Simulation summary

* gas-phase reaction TiCl3(OPh) → TiCl3 + OPh: a collision-limit estimate on ωB97M-V//PBE0-D3(BJ) (remark: not checked against measurements; unsure, as CCSD(T) disagrees) common logarithm of an upper bound on the high-pressure-limit rate constant in s⁻¹ at 200 °C -13.9, common logarithm of an upper bound on the high-pressure-limit rate constant in s⁻¹ at 300 °C -8.2, common logarithm of an upper bound on the high-pressure-limit rate constant in s⁻¹ at 400 °C -4.2
* gas-phase reaction AlH2(NEt2) → AlH(NEt2) + H: a collision-limit estimate on ωB97M-V//PBE0-D3(BJ) (remark: not checked against measurements) common logarithm of an upper bound on the high-pressure-limit rate constant in s⁻¹ at 200 °C -23.6, common logarithm of an upper bound on the high-pressure-limit rate constant in s⁻¹ at 300 °C -16.5, common logarithm of an upper bound on the high-pressure-limit rate constant in s⁻¹ at 400 °C -11.5
* gas-phase reaction B(iPr)Cl2 → BCl2 + iPr: a collision-limit estimate on CCSD(T)//PBE0-D3(BJ) (remark: not checked against measurements) common logarithm of an upper bound on the high-pressure-limit rate constant in s⁻¹ at 200 °C -26.2, common logarithm of an upper bound on the high-pressure-limit rate constant in s⁻¹ at 300 °C -18.2, common logarithm of an upper bound on the high-pressure-limit rate constant in s⁻¹ at 400 °C -12.6
* gas-phase reaction SeI → Se + I: a collision-limit estimate on CCSD(T)//PBE0-D3(BJ) (remark: not checked against measurements; spin-orbit coupling is treated only roughly) common logarithm of an upper bound on the high-pressure-limit rate constant in s⁻¹ at 200 °C -5.5, common logarithm of an upper bound on the high-pressure-limit rate constant in s⁻¹ at 300 °C -2.0, common logarithm of an upper bound on the high-pressure-limit rate constant in s⁻¹ at 400 °C 0.5
* gas-phase reaction LaH3 → LaH2 + H: a collision-limit estimate on ωB97M(2)//PBE0-D3(BJ) (remark: not checked against measurements) common logarithm of an upper bound on the high-pressure-limit rate constant in s⁻¹ at 200 °C -15.2, common logarithm of an upper bound on the high-pressure-limit rate constant in s⁻¹ at 300 °C -9.7, common logarithm of an upper bound on the high-pressure-limit rate constant in s⁻¹ at 400 °C -5.9
* gas-phase reaction [Y(nPr)3]2 → 2 Y(nPr)3: a collision-limit estimate on ωB97M(2)//PBE0-D3(BJ) (remark: not checked against measurements) common logarithm of an upper bound on the high-pressure-limit rate constant in s⁻¹ at 200 °C -3.3, common logarithm of an upper bound on the high-pressure-limit rate constant in s⁻¹ at 300 °C 0.6, common logarithm of an upper bound on the high-pressure-limit rate constant in s⁻¹ at 400 °C 3.4
* the gas-phase reaction TeMe(hmds) → TeMe + hmds, hmds: bis(trimethylsilyl)amido: a collision-limit estimate on ωB97M(2)//PBE0-D3(BJ) (remark: not checked against measurements; spin-orbit coupling is treated only roughly) common logarithm of an upper bound on the high-pressure-limit rate constant in s⁻¹ at 200 °C -7.6, common logarithm of an upper bound on the high-pressure-limit rate constant in s⁻¹ at 300 °C -2.9, common logarithm of an upper bound on the high-pressure-limit rate constant in s⁻¹ at 400 °C 0.5
* the gas-phase reaction AlFCl2 → AlFCl + Cl: a collision-limit estimate on PBE0-D3(BJ) (remark: not checked against measurements) common logarithm of an upper bound on the high-pressure-limit rate constant in s⁻¹ at 200 °C -34.8, common logarithm of an upper bound on the high-pressure-limit rate constant in s⁻¹ at 300 °C -25.8, common logarithm of an upper bound on the high-pressure-limit rate constant in s⁻¹ at 400 °C -19.5
* gas-phase reaction InMe2(GeH3) → InMe2 + GeH3: a collision-limit estimate on r²SCAN-D4//PBE0-D3(BJ) (remark: not checked against measurements) common logarithm of an upper bound on the high-pressure-limit rate constant in s⁻¹ at 200 °C -9.4, common logarithm of an upper bound on the high-pressure-limit rate constant in s⁻¹ at 300 °C -4.8, common logarithm of an upper bound on the high-pressure-limit rate constant in s⁻¹ at 400 °C -1.6
* the gas-phase reaction Zr(SMe)4 → Zr(SMe)3 + SMe: a collision-limit estimate on ωB97M(2)//PBE0-D3(BJ) (remark: not checked against measurements) common logarithm of an upper bound on the high-pressure-limit rate constant in s⁻¹ at 200 °C -21.1, common logarithm of an upper bound on the high-pressure-limit rate constant in s⁻¹ at 300 °C -14.1, common logarithm of an upper bound on the high-pressure-limit rate constant in s⁻¹ at 400 °C -9.2
* gas-phase reaction MoO2(NH2)2 → MoO2(NH2) + NH2: a collision-limit estimate on CCSD(T)//PBE0-D3(BJ) (remark: not checked against measurements) common logarithm of an upper bound on the high-pressure-limit rate constant in s⁻¹ at 200 °C -21.5, common logarithm of an upper bound on the high-pressure-limit rate constant in s⁻¹ at 300 °C -14.6, common logarithm of an upper bound on the high-pressure-limit rate constant in s⁻¹ at 400 °C -9.7
* gas-phase reaction B(tBu)3 → B(tBu)2 + tBu: a collision-limit estimate on CCSD(T)//PBE0-D3(BJ) (remark: not checked against measurements) common logarithm of an upper bound on the high-pressure-limit rate constant in s⁻¹ at 200 °C -12.9, common logarithm of an upper bound on the high-pressure-limit rate constant in s⁻¹ at 300 °C -6.8, common logarithm of an upper bound on the high-pressure-limit rate constant in s⁻¹ at 400 °C -2.5